DFT results

| formula | symmetry | functional | remark | result |
|---|---|---|---|---|
| B5Na3Pt9 | #63 | r2SCAN meta-GGA | - | ε′(633 nm) -0.69; ε_2 at 633 nm 19 |
| BLaPtRh3 | #191 | r2SCAN meta-GGA | - | ε′(633 nm) 2.5; ε_2 at 633 nm 24 |
| O3RaSi | #19 | r2SCAN meta-GGA | - | minimum silicon–oxygen bond distance d_min 1.60 Å; minimum radium–oxygen bond distance d_min 2.71 Å |
| Pd4Y3 | #148 | r2SCAN meta-GGA | - | minimum yttrium–palladium bond distance d_min 2.85 Å; smallest palladium–palladium separation d_min 2.86 Å |
| F8Sn2TlV | #2 | r²SCAN+U shifted to the HSE06 gap | - | photon energy at which the direct absorption coefficient reaches 1 μm⁻¹ 3.33 eV; computed absorption threshold measured from the band-gap energy 0.14 eV; photon energy at which the direct absorption coefficient reaches 10 μm⁻¹ 4.90 eV; α at 589 nm (direct transitions only) 0.00 per μm; η_max of an ideal 0.5 μm thick solar cell (direct transitions only) 1.1 % |
| In5LaPd | #123 | r2SCAN meta-GGA | - | ΔH_f -0.56 eV/atom |
| Ti3Fe5P4 | Pm | r2SCAN meta-GGA | metallic, and in good metals electrons carry most of the heat | Pugh's ratio B/G 1.59; longitudinal sound velocity 7.12 km s⁻¹; transverse elastic wave velocity v_t 4.16 km s⁻¹; Debye-averaged speed of sound 4.62 km s⁻¹; Debye temperature θ_D 597 K; glass limit of κ_lat 1.6 W m-1 K-1 |
| CCl2Lu2 | #166 | r²SCAN+rVV10 | - | splitting of the top two valence bands 0.00 eV |
| inverse spinel In2NiS4 | #74 | r2SCAN meta-GGA | - | site-averaged Ni spin moment (incl. induced contributions) 1.91 Bohr magnetons |
| Ir2MoZn | #123 | r2SCAN meta-GGA | - | small-sphere absorption in water over the 400–700 nm range 10 μm²/μm³; small-sphere absorption in water over the 700–1350 nm range 4.3 μm²/μm³ |
| F3Sr | #11 | r2SCAN meta-GGA | - | average QTAIM charge of Sr 1.74 e; average QTAIM charge of F -0.58 e |
| LaPdS3Sc | #11 | r2SCAN meta-GGA | - | G-modulus 31.0 GPa; elastic modulus (E) 82.7 GPa; Poisson coefficient 0.34; D_calc 5.28 g cm⁻³; bulk modulus B 82.4 GPa; universal elastic anisotropy (A_U) 2.5 |
| La3O7W | #11 | r²SCAN+U shifted to the HSE06 gap | - | computed absorption threshold measured from the band-gap energy 0.93 eV; photon energy at which the direct absorption coefficient reaches 10 μm⁻¹ 2.80 eV; α at 589 nm (direct transitions only) 0.063 per μm; η_max of an ideal 0.5 μm thick solar cell (direct transitions only) 10.6 % |
| Ag2TiF6 | P-31m | r²SCAN with spin–orbit coupling | - | spin splitting of the valence band 0.00 meV; spin-splitting coefficient α_VB 0.00 eV Å; spin splitting of the conduction band 0.00 meV; conduction band spin splitting parameter α_c 0.00 eV Å |
| Rb4Au2O | I4/mmm | HSE06 hybrid DFT | - | computed band-gap energy 1.30 eV |
| CsF4Fe | #51 | r²SCAN+U shifted to the HSE06 gap | - | photon energy at which the direct absorption coefficient reaches 1 μm⁻¹ 5.09 eV; computed absorption threshold measured from the band-gap energy 0.21 eV; photon energy at which the direct absorption coefficient reaches 10 μm⁻¹ 5.72 eV; α at 589 nm (direct transitions only) 0.00 per μm; η_max of an ideal 0.5 μm thick solar cell (direct transitions only) 0.0 % |
| Cs2N4NiO12 | #2 | HSE06 hybrid DFT | - | computed band-gap energy 5.00 eV |
| CaSe2O5 | Pbcn | HSE06 hybrid DFT | - | computed band-gap energy 4.83 eV |
| CeOs2Si2 | #139 | r2SCAN meta-GGA | - | per-atom electron population of the occupied Ce(5d) states 2.3; occupied Ce 5d band center relative to the Fermi level -2.84 eV; per-atom electron population of the occupied Ce(4f) states 1.1; occupied Ce 4f band center relative to the Fermi level -0.53 eV; per-atom electron population of the occupied Os(5d) states 7.2; occupied Os 5d band center relative to the Fermi level -2.67 eV |
| Lu2MnO2Se2 | #115 | r2SCAN meta-GGA | - | largest magnetic moment from the spin density integrated over an atomic sphere 4.18 Bohr magnetons |
| AgCl4Mn | #15 | r²SCAN+U+rVV10 | - | m_e* (8° from [100]) 2.8 m_e; effective mass of electrons at an angle of 8° to the normal of the ab plane 7.7 m_e; electron effective mass along the b axis 23 m_e |
| InPt5Sb | #123 | r2SCAN meta-GGA | metallic, and in good metals electrons carry most of the heat | Pugh's ratio B/G 3.07; longitudinal sound velocity 4.13 km s⁻¹; transverse elastic wave velocity v_t 1.97 km s⁻¹; Debye-averaged speed of sound 2.21 km s⁻¹; Debye temperature θ_D 254 K; glass limit of κ_lat 0.67 W m-1 K-1 |
| C8H12Cu2O8P2 | #14 | r²SCAN+rVV10 | - | electric field gradient V_zz at Cu -12.9 ×10²¹ V/m²; asymmetry parameter of the electric field gradient at Cu 0.36; size of the Cu NMR quadrupolar coupling C_Q 68.9 MHz; frequency of the uppermost Cu NQR line 35.2 MHz; electric field gradient V_zz at P -2.39 ×10²¹ V/m²; asymmetry parameter of the electric field gradient at P 0.02 |
| Cl2F2KV | #65 | HSE06 hybrid DFT | - | computed min. direct gap 3.16 eV |